Simulation summary

According to HSE06@PBE, perovskite zinc metagermanate (No. 62) has a calculated band gap of 3.84 eV.

Experiment gives SnO2 (phase not stated) a band gap of 3.6 eV (macroscopic bulk). According to PBE0@PBE, SnO2 (stannic oxide) (No. 180) has a calculated band gap of 4.19 eV.

At the PW91 level, AgAlGe2O6 (No. 148) shows a calculated band gap of 1.97 eV.

At the HSE06@PBE level, LiBaBi (No. 189) (+1% strain applied along the [0001] axis) shows a calculated band gap of 1.08 eV.